Within r²SCAN, TaNbRu6 [P4/mmm, no. 123] (+2.4% [001]/[110] shear strain) is found to have a density of electronic states g(E) within roughly 0.2 eV on either side of the Fermi level of 1.096 states/eV per atom, a ΔE vs. the undeformed cell of 4.973 meV per atom and a τ_shear of 4.448 GPa.

A sheet of TiSe2 (+2% biaxial strain in its plane) was studied in PBEsol (remark: doubtful), where its density of electronic states g(E) within roughly 0.2 eV on either side of the Fermi level equals 0.267 states/eV per atom.

Within PBEsol, Zr2Ni [I4/mcm] is found to have a density of electronic states g(E) within roughly 0.2 eV on either side of the Fermi level of 1.028 states/eV per atom.

Within r²SCAN, BeCdNF [P3m1, no. 156] (at a pressure of 5 GPa) is found to have a density of electronic states g(E) within roughly 0.2 eV on either side of the Fermi level of 0.166 states/eV per atom and an average band velocity magnitude at E_F of 1.928 10⁵ m/s.

Within WC, La2IrSn4 [Amm2, no. 38] (+3% equibiaxial strain in (010)) is found to have a density of electronic states g(E) within roughly 0.2 eV on either side of the Fermi level of 0.537 states/eV per atom.

rutile-type WO2 was studied in TPSS, where its density of electronic states g(E) within roughly 0.2 eV on either side of the Fermi level equals 0.257 states/eV per atom.

A sheet of ZrWS2Se2 was studied in r²SCAN (remark: doubtful), where its density of electronic states g(E) within roughly 0.2 eV on either side of the Fermi level equals 0.483 states/eV per atom.

TiPtSSe3 [P3m1, no. 156] was studied in LDA+SOC, where its density of electronic states g(E) within roughly 0.2 eV on either side of the Fermi level equals 0.365 states/eV per atom.